Task: estimate the HSE06+D3(BJ) result for C$_{11}$H$_{12}$FIN$_4$O$_3$ (P1, no. 1).
Answer: calculated band gap 3.90 eV

Q: What does PBEsol+DMFT give for La2Cu2O5 (Pbam)?
A: The calculated band gap is 1.08 eV.

Task: estimate the HSE12s result for YAgCuPb (F-43m).
Answer: calculated band gap 0.00 eV

Q: What does HSE06 give for CaGaAlSe2TeS (P1)?
A: The calculated band gap is 2.98 eV.